Formula, Space group, Method, Mean separation ⟨d⟩ between niobium and its 14 closest neighbors [Å]
NbVMoSi, Ama2, DFT (r2SCAN), 2.848